Ba2LaO6Ta (space group #148), biaxial ε_∥ = +4.5%, (0001) plane
functional: PET-OMAD-S (machine-learned potential)
strain energy: 41.87 meV/atom
mean biaxial stress (tension positive): 8.686 GPa